{"formula": "C1 O4 Si1", "sg": "F-43m", "xc": "SevenNet-0+D3(BJ) (machine-learned potential)", "cell volume per atom [Å³ per atom]": 13.6}
{"formula": "Fe7Ru intermetallic", "sg": "Im-3m", "xc": "SevenNet-l3i5 (machine-learned potential)", "cell volume per atom [Å³ per atom]": 11.6}
{"formula": "gallium lutetium oxide (GaLuO3)", "sg": "R3", "xc": "PBEsol", "cell volume per atom [Å³ per atom]": 11.9}
{"formula": "magnesium zinc oxide (Mg5ZnO6)", "sg": "Cmmm", "case": "at 5 GPa", "xc": "PBEsol", "cell volume per atom [Å³ per atom]": 9.1}